Computed values

Crystal; System; Method; Remark; log₁₀ of the net reaction rate per surface site (s⁻¹) at 150 °C, side reactions ignored; log₁₀ of the net reaction rate per surface site (s⁻¹) at 250 °C, side reactions ignored; log₁₀ of the net reaction rate per surface site (s⁻¹) at 350 °C, side reactions ignored; log₁₀ of the net reaction rate per surface site (s⁻¹) at 450 °C, side reactions ignored
disordered RuO2 layer on Ru(0001), with 3.8 OH per nm² (a model of ruthenium's native oxide); reaction O-H* + RuO4 → O-RuO3(OH)*, 1.57 nm² cell, gas at 10 Pa; transition-state theory on r2SCAN+rVV10; "this method missed its lab check on sticking probabilities; a structure isn't fully relaxed; includes a rearrangement of the surface; its electronic state is in doubt; one patch of a glass that a learned potential made; other bonds change too; the product can fall back, so it assumes a further step that takes 1 s"; 4.3; 4.1; 3.7; 3.2
a-Si3N4 with 4.3 NH2/nm² and 4.3 NH/nm²; "reaction C2H2N3* + H* → triazole at a full inhibitor layer of 1,2,4-triazole (bound by triazole + NH2* → C2H2N3* + NH3; 3.4 per nm²), 1.16 nm² periodic slab model"; transition-state theory on HSE06-D3(BJ)//r2SCAN+rVV10; "r2SCAN+rVV10 missed its lab check on layers' densities and losses; a higher saddle may lie on the way; its edge-sharing tetrahedra may be unusually reactive; one patch of a glass that a learned potential made; the loss may only thin the layer; the slab has a lower form"; -27.4; -18.8; -13.0; -8.8